crystal  system  method  remark  XPS chemical shift of N 1s relative to nitrogen bonded to 2 C and Sn in gaseous tetrakis(dimethylamino)tin [eV]  initial-state contribution to ΔEB(N 1s), referenced to the N site with one Sn and 2 C neighbors in Sn[N(CH3)2]4(g) [eV]  final-state (screening) part of the N 1s shift (relative to N bonded to 2 C and Sn in gaseous Sn(NMe2)4) [eV]
am-SiO₂ with a surface OH concentration of 4.1 per nm²  N atom (in a molecule with no bond to the surface; bonded to 2 C and Sn; one of 3 alike) of intact adsorbed Sn(NMe2)4, adsorbed at an areal density of 0.69/nm²  r2SCAN ΔSCF on r2SCAN+rVV10 geometries  not checked against measurements; one small patch, and a learned potential made the glass; the surface is metastable, as it has a lower form; at best metastable, as a reacted form is lower  0.70  1.23  -0.53